Calculated properties

Formula & Symmetry & System & Theory & Result \\
\hline
Y2Sc2In3N7 & R3m & neutral Sc-on-Y antisite (site 1 of 2), 42-atom cell & DD-RSH-CAM & theoretical widest band gap in the vicinity of the Fermi level 2.379 eV; theoretical energy separation between the highest filled and lowest empty states 2.379 eV \\
BaBOF3 & P2_1/c & Se-for-F substitution (site 2 of 3), site fraction 1/24 & DFT-HSE06 & theoretical widest band gap in the vicinity of the Fermi level 3.991 eV; theoretical energy separation between the highest filled and lowest empty states 1.526 eV; net spin magnetic moment per cell 1 μB \\